First-principles data

zincblende GaAs, point defect Co$_\text{i}$, charge +1, spin 1, about Td symmetry, nucleus: As with 4 Ga at 2.47 to 2.49 Å and 1 Co at 2.83 Å, 2.83 Å from the atom with the most spin, mean of 6 alike
functional: DD-PBE0 on HSE06 geometries
remark: the isotropic part lacks core polarization
isotropic part of the ⁷⁵As hyperfine interaction: 39.0 MHz
axial hyperfine interaction parameter b for ⁷⁵As (where A∥ = a + 2b): 3.37 MHz